Computed values

| crystal | symmetry | case | method | result |
|---|---|---|---|---|
| cubic PtCu$_2$ | No. 225 | using the PtAl$_2$ cell parameters | PBEsol | DOS within ~0.2 eV of E$_F$ 0.477 states/eV per atom; Fermi-surface average of v$_F$ 3.270 10⁵ m/s |
| orthorhombic Hf$_2$ZrGa$_3$ | No. 65 | +2.25% (001) biaxial strain | LDA | DOS within ~0.2 eV of E$_F$ 0.728 states/eV per atom |
| tetragonal Nb$_7$Pt | No. 139 | using the V$_7$Pt cell parameters | PBEsol | DOS within ~0.2 eV of E$_F$ 0.650 states/eV per atom |
| tetragonal MnFe$_2$Rh | No. 139 | - | r2SCAN | DOS within ~0.2 eV of E$_F$ 0.738 states/eV per atom; Fermi-surface average of v$_F$ 3.955 10⁵ m/s; spin polarization near the Fermi level -45.54 %; largest local spin magnetic moment μ$_{spin}$ 3.414 μB |
| monoclinic Zr$_3$S$_2$SeTe$_3$ | No. 8 | under 6 GPa pressure | r2SCAN+D3(BJ) | DOS within ~0.2 eV of E$_F$ 0.427 states/eV per atom |
| hexagonal Hf$_3$Sn | No. 194 | - | HSE06 | DOS within ~0.2 eV of E$_F$ 0.643 states/eV per atom |
| tetragonal LaPd$_3$Si | No. 99 | - | r2SCAN | DOS within ~0.2 eV of E$_F$ 0.560 states/eV per atom; Drude ħω_p (rms average over x, y and z) 4.188 eV; intraband plasma energy for polarisation parallel to the basal plane 3.860 eV; Drude plasma energy ħω_p along the c axis 4.777 eV; direction-averaged ρλ 14.92 10⁻¹⁶ Ω m²; ρ$_{0λ}$ within the basal plane 16.86 10⁻¹⁶ Ω m² |
| tetragonal ZrNi$_2$Cu | No. 123 | - | OFR2 | DOS within ~0.2 eV of E$_F$ 0.329 states/eV per atom; Fermi-surface average of v$_F$ 4.924 10⁵ m/s |
| tetragonal TaNb$_3$Se$_2$ | No. 99 | (001)-plane biaxial strain: +3%, cell clamped out of plane | HSE06+D3(BJ) | DOS within ~0.2 eV of E$_F$ 0.394 states/eV per atom; strain-induced change in total energy 39.78 meV/atom; ⟨σ$_∥$⟩ (tension positive) 11.76 GPa |
| YAg2Zn2 | I4/mmm | +2.4% biaxial strain in the (110) plane | r2SCAN-L | DOS within ~0.2 eV of E$_F$ 0.539 states/eV per atom |
| Lu2Zr2Ag | I4/mmm | - | rev-vdW-DF2 | DOS within ~0.2 eV of E$_F$ 1.231 states/eV per atom |
| TiHfCN | P4mm | - | LDA | DOS within ~0.2 eV of E$_F$ 0.256 states/eV per atom |